First-principles data

Within r²SCAN+rVV10, triclinic Ca₂V₂O₇ (100) covered by cubic Mo₃Ga (100) is found to have a shortest nearest-neighbour distance across the interface of 2.05 Å and an interfacial dipole energy of -0.320 eV.
Within r²SCAN+rVV10, orthorhombic TiSi (001) covered by TiSi₂ (010) (Fddd) is found to have a W_sep of 2.46 J/m^2, a shortest nearest-neighbour distance across the interface of 2.26 Å and a ΔΦ (TiSi₂ relative to TiSi) of 0.511 eV.
Within r²SCAN+rVV10, hexagonal Al₅C₃N (0001) covered by monoclinic Zn₂V₂O₇ (110) is found to have a W_sep of 1.23 J/m^2, a shortest nearest-neighbour distance across the interface of 1.85 Å and an interfacial dipole energy of 1.30 eV.
Within r²SCAN+rVV10, the Pd (001)–GeO₂ (0001) (quartz structure) interface (remark: this method failed a lab check: a work of adhesion's change between two substrates) is found to have a W_sep of 0.530 J/m^2, an adhesion work (no more than twice the surface energy of the metal) of 0.528 J/m^2 and a contact angle of 138 degrees.